At the r2SCAN meta-GGA level, an O atom (bonded to 2 In, 1 Ga and 1 Zn; 3.64 Å from the defect) (the lower in shift of 2 such) at interstitial H (charge -1; as a hydroxyl; nearest metals Zn at 2.5 Å, Ga at 2.8 Å, In at 2.9 Å, Zn at 3.0 Å and Ga at 3.1 Å) in amorphous InGaZnO4 generated with a cooling rate of 270 K/ps (remark: not checked against measurements; a learned potential made the glass; metals trap two of the electrons, and in HSE06 such forms are almost never as stable as charge +1; includes a lasting rearrangement of the glass; without the cell's charged background, about 0.2 eV higher per unit of positive charge; with the core hole its sign may differ) shows an O 1s binding energy shift in the initial-state approximation, relative to the O mean in the pristine film of -0.42 eV and a ΔE_B(O 1s, initial state) with respect to the same site in the defect-free cell of 0.14 eV.